DFT results

formula & symmetry & case & method & result & lab value \\
\hline
Mo & - & - & PBEsol & density of electronic states g(E) within roughly 0.2 eV on either side of the Fermi level 0.622 states/eV per atom; Fermi velocity averaged over the Fermi surface 8.047 10⁵ m/s; polycrystalline shear modulus in the Voigt-Reuss-Hill approximation 128.8 GPa; Hill-averaged Young's modulus 335.2 GPa; elastic constant C$_{11}$ 497.8 GPa; elastic constant C$_{12}$ 171.6 GPa & shear modulus 117 GPa (297 K), Young's modulus 325 GPa (bcc, 298 K), C11 465 GPa (bcc, single crystal), C12 176 GPa (bcc) \\
TaMo3 & Cmmm & - & PBEsol & density of electronic states g(E) within roughly 0.2 eV on either side of the Fermi level 0.459 states/eV per atom; Fermi velocity averaged over the Fermi surface 7.007 10⁵ m/s; polycrystalline shear modulus in the Voigt-Reuss-Hill approximation 114.5 GPa; Hill-averaged Young's modulus 300.1 GPa; ν$_{VRH}$ 0.310; polycrystalline P-wave velocity 5.823 km/s & - \\
TaHfC$_2$ & R$\bar{3}$m, rhombohedral & - & LDA (VWN) & density of electronic states g(E) within roughly 0.2 eV on either side of the Fermi level 0.278 states/eV per atom; Fermi velocity averaged over the Fermi surface 7.398 10⁵ m/s & - \\
ordered Ta$_{0.5}$Nb$_{0.5}$C & P$\bar{6}$m2, hexagonal & - & LDA (VWN) & density of electronic states g(E) within roughly 0.2 eV on either side of the Fermi level 0.809 states/eV per atom; Fermi velocity averaged over the Fermi surface 3.592 10⁵ m/s & - \\
LaIn & Pm$\bar{3}$m, cubic & on the lattice of YIn & LDA & density of electronic states g(E) within roughly 0.2 eV on either side of the Fermi level 0.743 states/eV per atom; Fermi velocity averaged over the Fermi surface 3.245 10⁵ m/s; polycrystalline shear modulus in the Voigt-Reuss-Hill approximation 21.92 GPa; Hill-averaged Young's modulus 61.48 GPa; elastic constant C$_{11}$ 109.3 GPa; elastic constant C$_{12}$ 102.5 GPa & - \\
bcc Ta & - & - & PBE & density of electronic states g(E) within roughly 0.2 eV on either side of the Fermi level 1.352 states/eV per atom; Fermi velocity averaged over the Fermi surface 5.868 10⁵ m/s & - \\
LaPd & Cmcm & - & WC & density of electronic states g(E) within roughly 0.2 eV on either side of the Fermi level 0.756 states/eV per atom; Fermi velocity averaged over the Fermi surface 4.943 10⁵ m/s & - \\
Ti2RuCu & P4/mmm & - & PBE+SOC & density of electronic states g(E) within roughly 0.2 eV on either side of the Fermi level 0.975 states/eV per atom; Fermi velocity averaged over the Fermi surface 2.553 10⁵ m/s & - \\
Tl & P6$_3$/mmc, hexagonal & at 2 GPa & PBE & density of electronic states g(E) within roughly 0.2 eV on either side of the Fermi level 0.422 states/eV per atom; Fermi velocity averaged over the Fermi surface 11.27 10⁵ m/s & - \\
TiWMoNi & F$\bar{4}$3m, cubic & - & PBEsol & density of electronic states g(E) within roughly 0.2 eV on either side of the Fermi level 1.249 states/eV per atom; Fermi velocity averaged over the Fermi surface 2.647 10⁵ m/s; polycrystalline shear modulus in the Voigt-Reuss-Hill approximation 75.70 GPa; Hill-averaged Young's modulus 204.8 GPa; elastic constant C$_{11}$ 299.0 GPa; elastic constant C$_{12}$ 198.8 GPa & - \\
WRuSi & F$\bar{4}$3m, cubic & - & rev-vdW-DF2 & density of electronic states g(E) within roughly 0.2 eV on either side of the Fermi level 0.132 states/eV per atom & - \\
BV$_2$ & P$\bar{3}$m1, trigonal & on the lattice of CV2 & LDA (VWN) & density of electronic states g(E) within roughly 0.2 eV on either side of the Fermi level 0.682 states/eV per atom; Fermi velocity averaged over the Fermi surface 3.373 10⁵ m/s & - \\